At the transition-state theory on r2SCAN+rVV10 level, one Ar atom in MgAl₂O₄ (amorphous) (remark: not checked against measurements; a learned potential made the glass; uncertain by an order of magnitude or more; a real film may be far more permeable; in some cells a lower path may be missing) shows a lg P at 25 °C (permeability P in mol/(m·s·Pa), dilute permeant, median over 5 cells) of -88.7, a lg P at 200 °C (permeability P in mol/(m·s·Pa), dilute permeant, median over 5 cells) of -61.1 and a lg P at 400 °C (permeability P in mol/(m·s·Pa), dilute permeant, median over 5 cells) of -47.1. At the transition-state theory on rev-vdW-DF2 on r2SCAN+rVV10 geometries level, one HF molecule in As₂Se₃ (amorphous) (remark: not checked against measurements; a learned potential made the glass; uncertain by an order of magnitude or more; a real film may be far more permeable; in some cells a lower path may be missing, or the gas only turns or shifts at the saddle) shows a lg P at 200 °C (permeability P in mol/(m·s·Pa), dilute permeant, median over 5 cells) of -17.5 and a lg P at 400 °C (permeability P in mol/(m·s·Pa), dilute permeant, median over 5 cells) of -16.7.